Sc2RhAl3 (P63/mmc) | DFT (r2SCAN) | imaginary part of the interband dielectric function at 0.5 eV 74 | imaginary part of the interband dielectric function at 0.75 eV 51 | imaginary part of the interband dielectric function at 1 eV 42 | imaginary part of the interband dielectric function at 1.25 eV 29 | imaginary part of the interband dielectric function at 1.5 eV 28 | imaginary part of the interband dielectric function at 2 eV 22